{"formula": "VTi4ZrN6", "sg": "P3m1, #156", "xc": "r²SCAN+SOC", "average DOS within approximately ±0.4 eV of the Fermi level [states/eV per atom]": 0.472}
{"formula": "ScYP", "sg": "I4/mmm, #139", "xc": "DFT (PBEsol)", "average DOS within approximately ±0.4 eV of the Fermi level [states/eV per atom]": 1.133}
{"formula": "FePtNi2N", "sg": "P4/mmm", "xc": "HSE06 hybrid DFT", "remark": "not the ground state", "average DOS within approximately ±0.4 eV of the Fermi level [states/eV per atom]": 0.248, "spin polarization ratio near the Fermi energy [%]": -26.87, "maximum site-projected spin moment [μ_B]": 3.236}
{"formula": "AlB2-type ScB2", "xc": "DFT-LDA", "average DOS within approximately ±0.4 eV of the Fermi level [states/eV per atom]": 0.306}
{"formula": "BiPtZr6Sb", "sg": "P-6, #174", "xc": "DFT-LDA", "average DOS within approximately ±0.4 eV of the Fermi level [states/eV per atom]": 0.786}
{"formula": "Zr3MoS4Se2Te2", "sg": "P1", "xc": "PBEsol+SOC", "average DOS within approximately ±0.4 eV of the Fermi level [states/eV per atom]": 0.554, "maximum site-projected spin moment [μ_B]": 0.855, "largest magnitude of the atomic orbital moment μL [μ_B]": 0.010}
{"formula": "Pt3Ge2", "sg": "Cmcm, #63", "xc": "HISS", "average DOS within approximately ±0.4 eV of the Fermi level [states/eV per atom]": 0.286}
{"formula": "V3HfS3Se5", "sg": "Pm, #6", "case": "at the lattice parameters of HfPt3S3Se5", "xc": "HSE06+D3(BJ)", "average DOS within approximately ±0.4 eV of the Fermi level [states/eV per atom]": 0.295, "spin polarization ratio near the Fermi energy [%]": 38.83, "maximum site-projected spin moment [μ_B]": 1.635}
{"formula": "Hg2ZnAu6Pt3", "sg": "Cmm2, #35", "case": "(100) in-plane biaxial strain of +2%, no out-of-plane cell relaxation", "xc": "r²SCAN+SOC", "average DOS within approximately ±0.4 eV of the Fermi level [states/eV per atom]": 0.329}
{"formula": "HfZr3Zn2N2", "sg": "Cm", "xc": "DFT (PBEsol)", "average DOS within approximately ±0.4 eV of the Fermi level [states/eV per atom]": 0.473, "GH [GPa]": 52.72, "VRH Young's modulus [GPa]": 140.0, "maximum zone-centre phonon frequency ω_max of the modelled cell [cm^-1]": 549.4, "mixing energy relative to Hf2ZnN and Zr2ZnN in the R-3m structure [meV atom⁻¹]": -3.183, "Poisson's ratio (Hill)": 0.328}
{"formula": "Al2ZrZn3Ir6", "sg": "Immm, #71", "case": "+0.75% (100) biaxial strain", "xc": "HISS", "average DOS within approximately ±0.4 eV of the Fermi level [states/eV per atom]": 0.162, "ΔE vs. the undeformed cell [meV atom⁻¹]": 2.263, "mean in-plane stress (negative in compression) [GPa]": 3.385}
{"formula": "hP12-WB2", "xc": "LDA (VWN)", "average DOS within approximately ±0.4 eV of the Fermi level [states/eV per atom]": 0.274}
{"formula": "GaAl2Zn3Y6", "sg": "Immm, #71", "xc": "optB86b-vdW", "average DOS within approximately ±0.4 eV of the Fermi level [states/eV per atom]": 0.646}
{"formula": "Bi3SnIn2Au4Sb2", "sg": "I-42m, #121", "xc": "DFT-LDA", "average DOS within approximately ±0.4 eV of the Fermi level [states/eV per atom]": 0.439}
{"formula": "Sc5Nb2O12", "sg": "C2/m", "case": "on the lattice of La5Nb2O12", "xc": "DFT (PBEsol)", "remark": "doubtful: a missing or small moment may come from starting with too little spin, or none", "average DOS within approximately ±0.4 eV of the Fermi level [states/eV per atom]": 0.122}
{"formula": "InGa3P2Bi2", "sg": "Amm2, #38", "xc": "r²SCAN+D4", "average DOS within approximately ±0.4 eV of the Fermi level [states/eV per atom]": 0.083}
{"formula": "ZrTe3", "sg": "P21/m, #11", "xc": "r²SCAN+D3(BJ)", "average DOS within approximately ±0.4 eV of the Fermi level [states/eV per atom]": 0.281}
{"formula": "YLaH4", "sg": "P4/mmm, #123", "case": "SL with (m, n) = (1, 1)", "xc": "DFT (PBEsol)", "average DOS within approximately ±0.4 eV of the Fermi level [states/eV per atom]": 0.280, "GH [GPa]": 44.01, "VRH Young's modulus [GPa]": 110.7, "polarization-averaged intraband plasma energy [eV]": 3.942, "intraband plasma energy for polarisation parallel to the basal plane [eV]": 3.921, "c-axis Drude plasma frequency [eV]": 3.983}
{"formula": "Ce2Co2Si3Ge3", "sg": "C2", "xc": "r2SCAN meta-GGA", "average DOS within approximately ±0.4 eV of the Fermi level [states/eV per atom]": 1.447, "maximum zone-centre phonon frequency ω_max of the modelled cell [cm^-1]": 413.0, "mixing energy relative to CeCoGe3 and CeCoSi3 in the I4mm structure [meV atom⁻¹]": 5.834}
{"formula": "Mo4CaBaO8", "sg": "Amm2, #38", "case": "uniaxial [001] strain of +2.4%", "xc": "HISS+SOC", "average DOS within approximately ±0.4 eV of the Fermi level [states/eV per atom]": 0.200}
{"formula": "Y6N3S2O", "sg": "C2/m, #12", "xc": "HSE12s+SOC", "average DOS within approximately ±0.4 eV of the Fermi level [states/eV per atom]": 0.241}
{"formula": "TaPTe", "sg": "C2/m", "xc": "HSE06 hybrid DFT", "average DOS within approximately ±0.4 eV of the Fermi level [states/eV per atom]": 0.319}
{"formula": "Hf3Ru2Ga", "sg": "P4/mmm", "xc": "optB88-vdW", "average DOS within approximately ±0.4 eV of the Fermi level [states/eV per atom]": 0.628}
{"formula": "Ni10PtFe", "sg": "C2/m, #12", "case": "uniaxial [010] strain of -0.8%", "xc": "HSE06 hybrid DFT", "average DOS within approximately ±0.4 eV of the Fermi level [states/eV per atom]": 0.213, "spin polarization ratio near the Fermi energy [%]": -1.99, "maximum site-projected spin moment [μ_B]": 3.474, "ΔE vs. the undeformed cell [meV atom⁻¹]": 0.267, "uniaxial tensile stress (negative in compression) [GPa]": -1.015}